First-principles data

Calculations on a surface O atom (bonded to Si; accepting an H bond from N; 0.1 Å above the adsorbate-free surface's top heavy atom) beside reacted Sn(NMe2)4 (turned into C8H26N4Sn (with H2 from the slab, on Ge)) on Si0.5Ge0.5(100), with OH on each dimer's Si and H on its Ge, on alternate sides of the row (coverage 0.82 per nm²) with r²SCAN+rVV10 (remark: one random arrangement of the alloy; other products may be lower) yield an internuclear distance of the oxygen-silicon bond of 1.57 angstrom and an acceptor···H separation in the H bond accepted from N–H of 1.60 angstrom.
Calculations on C on B's site in h-BN [P63/mmc] (at the measured lattice, charge -1, atom: N with 2 B at 1.43 Å and 1 C at 1.49 Å, 1.5 Å from the defect) with r²SCAN yield a ground-state Bader charge of N of -1.91 e and a N Bader charge variation ΔQ with respect to the perfect lattice of 0.31 e.
With ωB97X-D3(BJ), we obtain for an intermediate of the gas-phase ligand exchange BBr3 + BCl3 → BBr2Cl + BBrCl2 (singlet, with both the old and the new bonds) a boron–bromine distance for the bond that the reaction forms of 2.13 angstrom and a Mayer bond order of the B–Br bond formed in the reaction of 0.81.
With PW6B95-D3(BJ)//ωB97X-D3(BJ), we obtain for the reactant complex of the gas-phase protolysis MoH2(EtCp)2 + HCl → MoH(EtCp)2Cl + H2 (singlet) (remark: not checked against measurements) a H$_{rel}$ (298 K, separated reactants as zero) of -36.1 kJ/mol.
With HISS, we obtain for Pt-for-Si substitution near the Si$_3$N$_4$/Si(001) interface (3.9 Å into the Si from interface 1) (remark: one site in one model) a trap energy E$_T$ − E$_V$ for the +1/0 transition, referenced to the Si valence band of 0.10 eV and a trap energy E$_T$ − E$_V$ for the 0/-1 transition, referenced to the Si valence band of 1.09 eV.
With DD-PBE0 on HSE06 geometries, we obtain for the vacancy-hafnium pair (Va$_{\mathrm{O}}$–Hf$_{\mathrm{Al}}$) in corundum (aluminum oxide) (charge -2, spin 1/2, about C1 symmetry, nucleus: Hf with 5 O at 2.10 to 2.33 Å, part of the defect and with the most spin) (remark: hardly checked against measurements for such a metal; the orbital term is left out, and may be large; the isotropic part lacks core polarization) an isotropic hyperfine coupling constant of ¹⁷⁷Hf of -10.5 MHz and a dipolar ¹⁷⁷Hf hyperfine coupling constant T (A∥ = a$_{iso}$ + 2T) of -12.9 MHz.
Calculations on an O vacancy near the interface of GeO2 on Ge(111) (2.3 Å into the amorphous GeO2 from interface 1, at a site bonded to 2 Ge) with TASK (remark: one site in one model; the same calculation in HSE06 missed its lab check) yield an effective correlation energy U_eff at charge state +1 of -0.77 eV.
Calculations on adsorbed NiCl on NiSi(111) (mixed Ni/Si termination, CH$_3$ precoverage 5.2 nm⁻²) (1.16 nm² cell) with rev-vdW-DF2 yield a net QTAIM charge on the adsorbate of -0.63 e, an adsorption-induced work function shift Δφ of 0.25 eV and a highest harmonic vibrational frequency of the adsorbate of 313 cm^-1.
Calculations on a surface Ir atom (bonded to 9 Ir, and to O of the adsorbate; 1.2 Å below the adsorbate-free surface's top heavy atom) beside intact adsorbed SiMe3(OH) on Ir(111) surface with a 1/4 ML (2×2) oxygen overlayer in fcc hollow sites (coverage 0.98 per nm²) with PBEsol ΔSCF on r²SCAN+rVV10 geometries (remark: its lab check passed, but had no case like this) yield a BE(Ir 4f7/2) relative to the Fermi edge with single-line experimental calibration of 60.47 eV and an Ir 4f7/2 core-level shift with respect to the substrate line of -0.33 eV.
With r²SCAN, we obtain for a vacant aluminum site (Va$_{\mathrm{Al}}$) in rhombohedral perovskite LAO (net spin 3 μB at charge +2 and 2 μB at charge +1) (remark: the same atoms are lower as another defect; the spin is unsure; this method missed its lab check) a trap level E$_t$ − E$_v$ (+2/+1) of 0.00 eV and a trap depth E$_c$ − E$_t$ (+2/+1) of 4.39 eV.
With r²SCAN ΔSCF on r²SCAN+rVV10 geometries, we obtain for an F atom (bonded to C, and to Ru of the surface) of intact adsorbed CH3F on Ru(0001) with one hcp-bound O atom per four top-layer Ru atoms (2×2 periodicity) (coverage 0.99 per nm²) (remark: not checked against measurements) a F 1s binding energy shift relative to F bonded to C in gas-phase CH$_3$F (work function of the adsorbate-free surface added) of -1.10 eV, a F 1s BE shift, initial-state part (adsorbate-free surface WF added, reference: F bonded to C in gas-phase CH$_3$F) of 1.99 eV and an electronic relaxation part of the work-function-corrected fluorine 1s XPS shift vs. F attached to C in CH$_3$F vapour (Φ of the adsorbate-free surface added) of -3.09 eV.
With LAK on r²SCAN geometries, we obtain for an O atom (bonded to 4 In; 3.15 Å from the defect) at interstitial H (charge -1; as H on metal; nearest metals In at 1.8 Å, In at 2.3 Å, In at 2.4 Å, In at 3.6 Å and In at 3.7 Å) in amorphous ternary oxide containing indium and zinc in a mole ratio of 5 to 1 (remark: such values missed their lab check; a learned potential made the glass; usually not the lowest form at this charge; includes a lasting rearrangement of the glass) a ¹⁷O quadrupolar coupling constant C_Q of 0.99 MHz.
With PBEsol ΔSCF on r²SCAN+rVV10 geometries, we obtain for an O atom (in C7H12NOZr; bonded to H and Zr; accepting an H bond from O) of the adsorbed product of the step O-Zr(C5H5)(NMe2)2* + H2O → O-Zr(C5H5)(NMe2)(OH)* + HNMe2 (earlier: ZrCp(NMe2)3 binds at O-H and loses NMe2 as HNMe2) on amorphous Ta2O5 with 4.7 OH per nm² (coverage 0.79 per nm²) (remark: its lab check passed, but had no case like this; one small patch, and a learned potential made the glass; the surface is metastable, as it has a lower form; the product may have lower forms) an O 1s core-level binding energy (CLBE, from the surface's pre-adsorption vacuum level, aligned to one measured peak) of 536.53 eV and an O 1s core-level shift with respect to the substrate line of 1.19 eV.
Calculations on the gas-phase ligand exchange RhCl3 + BBr3 → RhBrCl2 + BBr2Cl with PBE0-D3(BJ)//ωB97X-D3(BJ) (remark: not checked against measurements; a ground state's spin is unsure; a lower saddle may exist) yield a singlet TS enthalpy at 298 K with respect to the isolated reactants (step 2 of 2) of -94.8 kJ/mol.
Calculations on the band of the Mo-O stretch of O bonded to Mo (one mode per cell) at the reacting site before the step O-MoOCl3* + H2O → O-MoOCl2(OH)* + HCl (earlier: MoOCl4 binds at O-H and loses Cl as HCl) on α-cristobalite SiO2(101) with 4.9 single silanols per nm² (1.6 nm² cell) with r²SCAN+rVV10 (remark: such values missed their lab check in r2SCAN+rVV10) yield a harmonic frequency of 1057 cm^-1 and a harmonic wavenumber with deuterium substituted for hydrogen of 1057 cm^-1.
Calculations on ML NbOI$_2$ (NbOI$_2$ structure) (at +1% biaxial strain, uniform polarization reversal at fixed lattice, s is the path length over all atoms) with r²SCAN+rVV10 (remark: not checked against measurements) yield an energy relative to the starting structure at path length s = 0.05 Å of 4.5 meV per 8-atom cell, an energy relative to the starting structure at path length s = 0.1 Å of 20.7 meV per 8-atom cell, an energy relative to the starting structure at path length s = 0.16 Å of 34.1 meV per 8-atom cell, an energy relative to the starting structure at path length s = 0.25 Å of 11.4 meV per 8-atom cell and an energy relative to the starting structure at path length s = 0.31 Å of 6.4 meV per 8-atom cell.
With PBEsol on HSE06 geometries, we obtain for the beryllium-iron pair (Be$_{\mathrm{i}}$–Fe$_{\mathrm{Ga}}$) in hexagonal gallium nitride (charge +1, spin 2, about Cs symmetry, nucleus: Fe with 4 N at 1.93 to 2.19 Å and 1 Be at 2.24 Å, part of the defect and with the most spin) (remark: transition-metal guests' couplings missed their lab check; the orbital term is left out, and may be large) a ⁵⁷Fe isotropic HFC constant of -2.87 MHz and an anisotropic ⁵⁷Fe hyperfine coupling constant b (A∥ = a + 2b) of 4.63 MHz.
Calculations on the reaction Zr(CH3O)(MeCp)2(CH3)* + H* → Zr(CH3O)(MeCp)(CH3)* + MeCpH* on Al-terminated D023-ZrAl3(110) (MeCpH: 1-methylcyclopentadiene) with rev-vdW-DF2 (remark: this method puts whole depositions too far uphill) yield a reaction energy with each species adsorbed separately of -0.41 eV.
With r²SCAN with a full core hole, we obtain for an O atom (neighbours In at 2.04 Å (which has 5 O), In at 2.09 Å (6 O), In at 2.12 Å (5 O)) in amorphous ternary oxide containing indium and zinc in a mole ratio of 2 to 1 (defect-free, quenched sample 3, rearranged to a lower form, 1 eV broadening, energy scale calibrated to ZnO's measured peak) (remark: such values missed their lab check; a learned potential made the glass) a rising-edge energy at 0.25 Mb in the O K-edge absorption spectrum of 531.24 eV, an O K-edge XAS centroid (528–548 eV) of 538.37 eV, an O K-edge XAS peak position (1st of 3 peaks) of 533.8 eV, an energy position of oxygen K-edge XANES peak 2 of 3 of 539.2 eV and an energy of the 3rd of 3 peaks in the O K-edge XAS spectrum of 541.7 eV.
Calculations on Mn impurity in RuSi (ruthenium monosilicide) [Pm$\bar{3}$m, No. 221] (rich limits set by the pure elements or spontaneous vacancies, ignoring other compounds) with r²SCAN (remark: not checked against measurements) yield a Q$_{int}$ (equilibrium, Ru-rich, from the most stable site) of 7.12 eV and a Q$_{int}$ (equilibrium, Si-rich, from the most stable site) of 7.37 eV.
Calculations on the etch step PF3(g) → F (on 1 Si) + PF2 (on 1 Si), with the surface's Si-Si and Si-Si parted, and Si-Si formed (PF3 breaking its P-F bond) on Si(111)-(2×2) adatom and rest-atom structure, clean (1.54 nm² cell) with HSE06-D3(BJ)//r²SCAN+rVV10 (remark: not checked against measurements; a lower path may exist) yield an E$_a$ from the adsorbed state of 1.01 eV, a relative energy of the transition state, with the separated reactants as zero of 0.59 eV, an energy barrier for the back reaction of 2.50 eV and an effective barrier, defined as the largest rise from any state to a later state of 1.01 eV.
With r²SCAN ΔSCF on r²SCAN+rVV10 geometries, we obtain for a C atom (bonded to O and 2 C, and to Cu of the surface; one of 2 alike) of intact adsorbed acetylacetone (enol) on bare Cu(100) slab (coverage 0.99 per nm²) (remark: its lab check passed, but had no case like this) a BE(C 1s) relative to the Fermi edge with single-line experimental calibration of 285.00 eV.
With LAK on r²SCAN geometries, we obtain for an O atom (neighbours Ga at 1.89 Å (which has 4 O), Zn at 1.93 Å (4 O), In at 2.02 Å (4 O); 3.0 Å from the defect) at an O vacancy with one H 4.1 Å away (charge 0; as H on metal; the missing O was bonded to 2 In, 1 Ga and 1 Zn; the metals nearest to the vacant site are In at 1.9 Å, In at 2.1 Å, Zn at 2.2 Å, Ga at 3.3 Å and Ga at 3.4 Å) in amorphous InGaZnO4 (remark: not checked against measurements; a learned potential made the glass; it may ionize in a larger cell; this form is never the stable one in HSE06) an A$_{iso}$(¹⁷O) of -40.0 MHz, a ¹⁷O hyperfine coupling A$_{xx}$ (smallest-magnitude principal value) of -29.4 MHz, a ¹⁷O hyperfine principal value (intermediate in magnitude) of -29.6 MHz and a largest-magnitude ¹⁷O A-tensor principal component of -60.8 MHz.
Calculations on yttrium interstitial migration in WN (tungsten mononitride) [Pm$\bar{3}$m, No. 221] with r²SCAN (remark: not checked against measurements) yield a migration barrier in all three dimensions of 6.38 eV and a dissolution energy of Y at the rate-limiting saddle point (reference: bulk yttrium) of 7.08 eV.